With rVV10, we obtain for Sn6C5Ge [P3m1] a formation energy of 0.76 eV per atom.

Calculations on InTaAs [C2] with PET-OMat-S (machine-learned potential) yield a formation energy of 0.06 eV per atom.

With LDA, we obtain for PtNiGe2 [Pmc21] a formation energy of -0.45 eV per atom.

With RPBE, we obtain for VHf2TiSi4 [Pmmm] (remark: doubtful: it includes the strain energy of another functional's geometry) a formation energy of -0.34 eV per atom.